Calculated properties

At the r2SCAN level, LaLuV2O8 (I-4m2) (remark: doubtful: it includes the strain energy of another functional's geometry) shows an excess enthalpy over a mechanical mixture of I41/amd LuVO$_{4}$ and I41/amd LaVO$_{4}$ of 27.79 meV per atom.